{"compound": "Ni4PdSr", "space_group": "P-6m2, #187", "method": "PBEsol", "density of states within about 0.2 eV of the Fermi level [states/eV per atom]": 1.144, "spin polarisation near the Fermi level [%]": -46.78, "shear modulus (Hill average) [GPa]": 57.41, "Young's modulus (Hill average) [GPa]": 149.7, "elastic constant C11 [GPa]": 180.9, "elastic constant C12 [GPa]": 83.85}
{"compound": "ScTaAl4", "space_group": "F-43m", "method": "r2SCAN", "density of states within about 0.2 eV of the Fermi level [states/eV per atom]": 0.238}
{"compound": "Ga4ScTa2", "space_group": "I4/mmm, #139", "method": "r2SCAN", "density of states within about 0.2 eV of the Fermi level [states/eV per atom]": 0.352}
{"compound": "AlCa3Mg2", "space_group": "P4/mmm, #123", "method": "BEEF-vdW", "density of states within about 0.2 eV of the Fermi level [states/eV per atom]": 0.701}
{"compound": "chromium tetraboride", "space_group": "Immm, #71", "system": "+1.6% (001) biaxial strain, out-of-plane dimension fixed", "method": "HSE06", "density of states within about 0.2 eV of the Fermi level [states/eV per atom]": 0.080, "energy relative to the unstrained cell [meV/atom]": 8.012, "mean in-plane stress, positive in tension [GPa]": 10.59}
{"compound": "Zr4IrCu", "space_group": "Cmmm", "method": "HSE06", "density of states within about 0.2 eV of the Fermi level [states/eV per atom]": 0.425, "shear modulus (Hill average) [GPa]": 62.11, "Young's modulus (Hill average) [GPa]": 162.2, "Poisson's ratio (Hill average)": 0.306, "longitudinal speed of sound in a polycrystal [km/s]": 4.987, "transverse speed of sound in a polycrystal [km/s]": 2.638}
{"compound": "AsGe2PRu4Sr2", "space_group": "Amm2, #38", "system": "+2% (100) biaxial strain, out-of-plane dimension fixed", "method": "HSEsol+SOC", "remark": "doubtful", "density of states within about 0.2 eV of the Fermi level [states/eV per atom]": 0.321}
{"compound": "F6GaHgSn", "space_group": "P3, #143", "method": "rVV10", "density of states within about 0.2 eV of the Fermi level [states/eV per atom]": 0.352, "shear modulus (Hill average) [GPa]": 12.20, "Young's modulus (Hill average) [GPa]": 32.07, "elastic constant C11 [GPa]": 60.84, "elastic constant C12 [GPa]": 37.23, "elastic constant C13 [GPa]": 15.53}